Task: estimate the rev-vdW-DF2 result for SiH3N(CH3)2 adsorbed on Ru/Si-terminated CsCl-type RuSi(110) precovered with 6.2 CO per nm² (cell cross-section 0.97 nm^2) (remark: the surface itself rearranges; an adsorbed state may be short-lived).
Answer: adsorbate net charge from Bader charge analysis 0.02 e, work function shift upon adsorption -1.15 eV and top harmonic vibrational frequency of the adsorbed species 3072 cm-1